Simulation summary

intermetallic MnCoAl12 [Amm2, orthorhombic], neutral Al vacancy (next to 9 Al and 2 Mn), supercell size: 28 atoms / HSE / density of states within about 0.4 eV of the Fermi level 0.250 states/eV per atom
TiCu2 [Fd-3m], Ta substituting for Ti, 1 in 8 / HSE / density of states within about 0.4 eV of the Fermi level 0.460 states/eV per atom / spin polarisation near the Fermi level -5.72 % / largest spin moment on one atom 1.671 μB
intermetallic TiNiAl5 [R3m, rhombohedral], Zr atom occupying a Ti lattice site, 1 of 4 replaced / TM / density of states within about 0.4 eV of the Fermi level 0.518 states/eV per atom
La5Pb3Sb (lanthanum lead antimonide) [P6_3/mcm, hexagonal] / AM05 / density of states within about 0.4 eV of the Fermi level 0.911 states/eV per atom
intermetallic Zr2AgAl2 [P4/mbm, tetragonal], neutral Ag-on-Zr antisite, supercell size: 40 atoms / v2-sregTM / density of states within about 0.4 eV of the Fermi level 0.531 states/eV per atom
BaLaO [P4/nmm], Sr substituting for La, 1 in 8 / GGA-PBEsol / density of states within about 0.4 eV of the Fermi level 1.156 states/eV per atom
D019 Ni3In, Ga atom occupying an In lattice site, 1 of 6 replaced / BLYP / density of states within about 0.4 eV of the Fermi level 1.102 states/eV per atom / net spin moment of the cell 2.964 μB / largest spin moment on one atom 0.182 μB
WC-type vanadium mononitride [P-6m2, hexagonal] / TM / density of states within about 0.4 eV of the Fermi level 0.210 states/eV per atom
Y8CSe3S4 [R-3m, rhombohedral], neutral S vacancy (site 2 of 2), supercell size: 32 atoms / r2SCAN+SOC / density of states within about 0.4 eV of the Fermi level 0.370 states/eV per atom
Ba3Hf3As5P [Cm, monoclinic] / DFT-LDA / density of states within about 0.4 eV of the Fermi level 0.220 states/eV per atom
Zr2Ni2P3 (zirconium nickel phosphide) [P-1, triclinic], Fe atom occupying a Ni lattice site (site 1 of 2), 1 of 8 replaced / r2SCAN+rVV10 / density of states within about 0.4 eV of the Fermi level 0.461 states/eV per atom
ordered Ge2.5Si2.5C [P1, triclinic], Ga atom occupying a Si lattice site (site 5 of 5), 1 of 10 replaced / HSE / density of states within about 0.4 eV of the Fermi level 0.091 states/eV per atom